Simulation summary

the gas-phase reaction NbCl4(OSiMe3) → NbCl4 + OSiMe3 / PBE0-D3(BJ) / Nb-O bond distance to the departing ligand in the reactant complex 1.795 Å / total Wiberg-Mayer bond order to the leaving ligand 1.26 / relaxed stretching force constant of the bond being broken 491 N/m / Bader charge of the leaving ligand in the reactant -0.39 e / vertical electronic dissociation energy (unrelaxed fragments) 525 kJ/mol
HCHO/monoclinic HfO₂(-111) adsorption system, bare surface, undissociated, 0.76 molecules/nm² / rev-vdW-DF2//r2SCAN+rVV10 (remark: a bond of the surface opens) / binding energy to the surface (negative if bound) -1.66 eV